Computed values

Compound; Symmetry; Case; Theory; Result
clean Cu(100); -; P atom (bonded to 3 H, and to Cu of the surface) of intact adsorbed PH3, areal coverage of 0.99 per square nanometer; r2SCAN on r2SCAN+rVV10 geometries; "ground-state Bader charge of P 1.51 e; final-state Bader charge of P, including the core-hole charge 0.25 e; Bader electron gain ΔN of the adsorbate in response to core ionization (overestimates the transferred charge) 0.70"
zinc-blende indium phosphide; F-43m; phosphorus antisite on the indium site complexed with a phosphorus antisite on the indium site (PIn–PIn), charge state +2; r²SCAN; "QTAIM charge of a single P atom 0.9 Å away from the defect centre -0.38 e; ⟨q_Bader⟩ over 2 P atoms at 2.3 Å from the defect centre 0.05 e; ⟨q_Bader⟩ over 4 P atoms at 3.2 Å from the defect centre -0.56 e; ⟨q_Bader⟩ over 2 In atoms at 3.3 Å from the defect centre 0.81 e; QTAIM charge of a single In atom 3.4 Å away from the defect centre 0.83 e; QTAIM charge of a single P atom 4.3 Å away from the defect centre -0.56 e"
trinickel silicide; Pm-3m; one P atom captured by the Ni monovacancy, P coordinated by 11 Ni and 1 Si, one Si displaced from its lattice site onto the Ni sublattice; r²SCAN; "net Bader charge of phosphorus -0.28 e; P Bader volume 12.3 Å³"